First-principles data

We ran HISS on the (11-20) face of CoPt2Ni in R-3m (6.7 Å thick film) and found that its calculated band gap is 0.00 eV.

When P substituting for Si (site 4 of 9) in Sn2GeSi9 in Pmm2 (1 in 36) is calculated with optB86b-vdW (remark: doubtful: it includes the strain energy of another functional's geometry), the substitution energy is 0.16 eV.

When Ag2HgSnS2Se2 in P1 is calculated with DFT-HSE06, the calculated band gap is 0.75 eV.

When a (100) film of Mn2Pt5Zn (t_film ≈ 8 Å, surface ∥ parent {110}_cubic, outermost Mn → V) is calculated with DFT-HSE06, the magnetic moment is 0.97 μB per atom.

When a neutral Ir-on-V antisite in VIr6Rh in P4/mmm (32-atom cell) is calculated with DFT-r2SCAN, the mean outward shift of the defect site's first shell of neighbours is 0.023 Å and the largest shift of a host atom is 0.031 Å.

When the (100) face of InGa2N2As in Imm2 (5.2 Å thick film) is calculated with MS-B86bl, the density of states within about 0.2 eV of the Fermi level is 0.094 states/eV per atom.

When PbSn2HgSe4 in P2/m is calculated with DFT-r2SCAN, the volume is 26.9 Å³ per atom.

We ran WC on Ga3AlN2As2 in P1 and found that its calculated band gap is 0.00 eV.

When LiCaUF8 in I-4 is calculated with BEEF-vdW, the largest spin moment on one atom is 1.019 μB.

When Mn_Ni in Ni2Zr2Ge3 in P21/m (substituted fraction x = 1/8) is calculated with DFT-PBEsol, the substitution energy is 0.67 eV.

We ran DFT-r2SCAN on ZrInAl2 in I-4m2 and found that its lattice constant a is 4.034 Å, its lattice constant c is 9.327 Å, its density is 5.690 g/cm³, its mean distance to the nearest neighbour is 2.852 Å and its shortest distance between two atoms is 2.852 Å.

We ran DFT-HSE06 on Si_As in Ta5As2P3 in P-6m2 (substituted fraction x = 1/6) and found that its substitution energy is 1.24 eV.